DFT results

crystal & space group & system & expt. & method & remark & result \\
\hline
tetragonal LaBaTe$_{2}$ & P4/mmm, No. 123 & selenium substituting for tellurium (next to 4 Ba and 2 La), 1 in 16 & - & r²SCAN & - & unit-cell edge length a 4.751 Å; cell length c 6.721 Å; mean distance between the dopant and its 6 nearest neighbours 3.268 Å; relative change in volume per atom -0.987 % \\
trigonal WTiCN & P3, No. 143 & - & - & r²SCAN & - & unit-cell edge length a 5.133 Å; cell length c 5.684 Å \\
tetragonal Rh$_{2}$CuO$_{4}$ & - & chlorine substituting for oxygen, 1 in 16 & - & r²SCAN & - & unit-cell edge length a 6.165 Å; cell length c 8.325 Å; mean distance between the dopant and its 4 nearest neighbours 2.352 Å; relative change in volume per atom 2.793 % \\
MoSi2-type Ti2Pd & I4/mmm & Sr substituting for Ti, 1 in 18 & - & r²SCAN & - & unit-cell edge length a 3.143 Å; cell length c 10.03 Å; mean distance between the dopant and its 14 nearest neighbours 3.074 Å; relative change in volume per atom 3.706 % \\
tetragonal Pt$_{3}$Cr & I4/mmm, No. 139 & nickel substituting for platinum (site 1 of 2), 1 in 24 & - & r²SCAN & doubtful & unit-cell edge length a 3.875 Å; cell length c 7.827 Å; mean distance between the dopant and its 12 nearest neighbours 2.710 Å; relative change in volume per atom -0.868 % \\
hexagonal InZnZr$_{4}$C$_{2}$ & P$\bar{6}$m2, No. 187 & cadmium substituting for zinc, 1 in 4 & - & r²SCAN & - & unit-cell edge length a 3.340 Å; cell length c 14.85 Å; mean distance between the dopant and its 12 nearest neighbours 3.214 Å; relative change in volume per atom 0.965 % \\
hexagonal TiS & P$\bar{6}$m2, No. 187 & gold substituting for titanium, 1 in 18 & - & r²SCAN & - & unit-cell edge length a 3.294 Å; cell length c 3.214 Å; mean distance between the dopant and its 6 nearest neighbours 2.638 Å; relative change in volume per atom 1.819 % \\
1T-TaS$_{2}$ & P$\bar{3}$m1, No. 164 & oxygen substituting for sulfur, 12.5% O & - & r2SCAN+D3(BJ) & - & unit-cell edge length a 3.314 Å; cell length c 5.956 Å; mean distance between the dopant and its 3 nearest neighbours 2.075 Å; relative change in volume per atom -2.274 % \\
tetragonal NiFeZr$_{4}$ & I422, No. 97 & copper substituting for iron, 1 in 4 & - & r²SCAN & - & unit-cell edge length a 6.384 Å; cell length c 5.446 Å; mean distance between the dopant and its 10 nearest neighbours 2.775 Å; relative change in volume per atom -0.369 % \\
tetragonal SnCd$_{3}$Se$_{4}$ & I$\bar{4}$2m, No. 121 & gallium substituting for tin, 1 in 4 & - & r²SCAN & - & unit-cell edge length a 6.250 Å; cell length c 12.44 Å; mean distance between the dopant and its 4 nearest neighbours 2.574 Å; relative change in volume per atom -2.129 % \\
monoclinic Ru$_{7}$Nb$_{6}$Ta & C2/m, No. 12 & - & - & r²SCAN & - & unit-cell edge length a 18.57 Å; lattice parameter b 4.387 Å; cell length c 5.457 Å; mass density 10.84 g/cc; ⟨d$_{NN}$⟩ 2.618 Å; β (conventional cell) 94.62 deg \\
monoclinic Cu$_{2}$SiS$_{3}$ & - & - & a = 5.29, c = 10.156 Å (low-temperature form, 298 K, on the paper's own axes) & r²SCAN & - & unit-cell edge length a 6.308 Å; lattice parameter b 11.10 Å; cell length c 6.289 Å \\
rhombohedral Al$_{2}$In$_{2}$Sc$_{3}$N$_{7}$ & R3m, No. 160 & - & - & r²SCAN & - & unit-cell edge length a 3.132 Å; cell length c 53.59 Å \\
HfTi5AlC3 & R3m & Nb substituting for Hf, 1 in 4 & - & r²SCAN & - & unit-cell edge length a 3.060 Å; cell length c 50.40 Å; mean distance between the dopant and its 12 nearest neighbours 3.085 Å; relative change in volume per atom -0.723 % \\
tetragonal InAg$_{2}$BaSe$_{4}$ & I$\bar{4}$2m, No. 121 & - & - & r²SCAN & - & unit-cell edge length a 7.274 Å; cell length c 8.290 Å; mass density 5.935 g/cc; ⟨d$_{NN}$⟩ 2.718 Å; min. internuclear distance 2.611 Å \\
In7AsSb6 & I-4m2 & - & - & r²SCAN & - & unit-cell edge length a 4.594 Å; cell length c 45.40 Å \\